{"compound": "La12AlGe8Si3 (001) surface", "space_group": "Amm2", "method": "r2SCAN meta-GGA", "remark": "on the second side of (001), with the saddle 0.96 eV below the gas", "r²SCAN barrier height E_b for dissociative chemisorption of gaseous N2 [eV]": 0.00}
{"compound": "ZrRu3Al2 (311) surface", "space_group": "Cmmm", "method": "r2SCAN meta-GGA", "remark": "on (311), next to Al, Ru and Zr", "r²SCAN barrier height E_b for dissociative chemisorption of gaseous N2 [eV]": 0.33, "N2 dissociation barrier relative to the adsorbed molecule at the r2SCAN level [eV]": 1.61, "energy of the N2 dissociation transition state with the r2SCAN functional [eV]": 0.33, "energy of dissociatively adsorbed N2 with adjacent fragments, using the r²SCAN functional [eV]": -0.67}